{"formula": "Hf2MoFe3", "sg": "R-3m, No. 166", "case": "Re-for-Mo substitution, sublattice concentration 1/4", "xc": "PET-OMat-S (machine-learned potential)", "remark": "not the ground state", "substitution energy [eV]": -0.36}
{"formula": "Sc5CuZn4", "sg": "P4/mmm, No. 123", "case": "neutral Sc monovacancy (site 1 of 3), 40-atom supercell, referenced to the pure elements", "xc": "r2SCAN+rVV10", "formation energy [eV]": 2.26}
{"formula": "Rh3Ni2CuAl6", "sg": "C2/m, No. 12", "case": "Pd-for-Rh substitution (site 1 of 2), sublattice concentration 1/9", "xc": "DFT-HSE06", "density of states within about 0.4 eV of the Fermi level [states/eV per atom]": 0.322}
{"formula": "NbV3B4", "sg": "Cm", "xc": "AM05", "remark": "doubtful: it includes the strain energy of another functional's geometry", "energy of mixing from NbB and VB in the Cmcm structure [meV/atom]": 49.54}
{"formula": "Zr5AlSb3", "sg": "P6_3/mcm, No. 193", "case": "neutral Sb antisite on the Al site, 36-atom simulation cell", "xc": "r2SCAN-L", "density of states within about 0.4 eV of the Fermi level [states/eV per atom]": 0.477}
{"formula": "MnNiN2", "sg": "I-42d, No. 122", "case": "Zn-for-Ni substitution, sublattice concentration 1/8", "xc": "optB88-vdW", "density of states within about 0.4 eV of the Fermi level [states/eV per atom]": 0.697}
{"formula": "HfTa2MoC4", "sg": "C2/m, No. 12", "case": "(010) surface plane, 6.3 Å thick layer", "xc": "DFT-PBEsol", "density of states within about 0.2 eV of the Fermi level [states/eV per atom]": 0.382}
{"formula": "Ta4WC5", "sg": "I4/mmm, No. 139", "case": "(001) surface plane, 11.0 Å thick layer", "xc": "DFT-HSE06", "calculated band gap [eV]": 0.00}
{"formula": "PdSnSe4", "sg": "C2/m, No. 12", "case": "2D sheet, 4L", "xc": "rVV10", "electron affinity [eV]": 5.21}
{"formula": "TiGeO4", "sg": "I41md", "case": "neutral Ge vacancy, 48-atom cell", "xc": "BLYP", "remark": "doubtful: the moment doesn't fit the electron count, so bands are partly filled on this k-mesh", "net spin moment of the cell [μB]": 2.866, "largest spin moment on one atom [μB]": 0.632}
{"formula": "InGa3Se3S", "sg": "Pm", "xc": "HSE06+D3", "electron effective mass [m_e]": 0.17}
{"formula": "Ga3AlN3P", "sg": "Pm, No. 6", "case": "neutral Ga monovacancy (site 3 of 3), 32-atom supercell, referenced to the pure elements", "xc": "DFT-r2SCAN", "formation energy [eV]": 1.99}
{"formula": "L12 Ni3Si", "case": "Pd-for-Ni substitution, sublattice concentration 1/24", "xc": "DFT-r2SCAN", "density of states within about 0.4 eV of the Fermi level [states/eV per atom]": 0.596}
{"formula": "Cd3Zn4O7", "sg": "R3m", "case": "neutral Zn vacancy (site 3 of 4), 42-atom cell, from the pure elements", "xc": "AM05", "remark": "doubtful: it includes the strain energy of another functional's geometry", "formation energy [eV]": 5.54}
{"formula": "YFeC", "sg": "P4_2/mmc, No. 131", "case": "Sr-for-Y substitution, sublattice concentration 1/8", "xc": "TM", "density of states within about 0.4 eV of the Fermi level [states/eV per atom]": 0.801, "spin polarisation near the Fermi level [%]": -36.09, "largest spin moment on one atom [μB]": 1.411}
{"formula": "PtAu5", "sg": "Cmmm, No. 65", "case": "(010) surface plane, 17.9 Å thick layer", "xc": "DFT-PBEsol", "remark": "doubtful: the k-mesh, or the interpolation on it, may be too coarse", "work function [eV]": 5.25}